tetragonal (P42/nmc) ZrO2 with Si on 6.25% of the cation sites and uncompensated vacancies on 1.56% of the O sites (stress-free, one quasi-random Zr30Si2O63 cell) was studied in r2SCAN+rVV10, where its mean Born effective charge of Si equals 3.68 e, its mean Born effective charge of Zr equals 5.36 e and its mean Born effective charge of O equals -2.67 e.
tetragonal (P42/nmc) Hf0.5Zr0.5O2 with Si on 3.12% of the cation sites (stress-free, one quasi-random Zr16Hf15SiO64 cell) was studied in r2SCAN+rVV10, where its mean Born effective charge of Si equals 3.78 e, its mean Born effective charge of Hf equals 5.30 e, its mean Born effective charge of Zr equals 5.40 e and its mean Born effective charge of O equals -2.65 e.
Hf$_{0.5}$Zr$_{0.5}$O$_2$ in the tetragonal P42/nmc phase with 12.5% silicon substitution on the cation sublattice (zero pressure, one Hf$_{14}$Zr$_{14}$Si$_4$O$_{64}$ SQS) was studied in r2SCAN+rVV10 (remark: the tetragonal cell is distorted, and is tetragonal only on average; the cell is held, and may deform if free), where its mean Born effective charge of Si equals 3.87 e, its mean Born effective charge of Hf equals 5.20 e, its mean Born effective charge of Zr equals 5.32 e and its mean Born effective charge of O equals -2.54 e.
Within r2SCAN+rVV10, HfO$_2$ in the tetragonal P42/nmc phase with 6.25% silicon substitution on the cation sublattice (on a (111) polar-phase template at +2% epitaxial strain, in its own energetically favored orientation, one Hf$_{30}$Si$_2$O$_{64}$ quasirandom configuration) (remark: the tetragonal cell is distorted, and is tetragonal only on average) is found to have a mean Born effective charge of Si of 3.80 e, a mean Born effective charge of Hf of 5.18 e and a mean Born effective charge of O of -2.55 e.
the P21/c monoclinic phase of ZrO$_2$ with Si dopants occupying 6.25% of cation sites (on a (111) polar-phase template at +1% epitaxial strain, in its own energetically favored orientation, one Zr$_{30}$Si$_2$O$_{64}$ quasirandom configuration) was studied in r2SCAN+rVV10 (remark: the monoclinic phase is strongly distorted), where its mean Born effective charge of Si equals 3.89 e, its mean Born effective charge of Zr equals 5.36 e and its mean Born effective charge of O equals -2.63 e.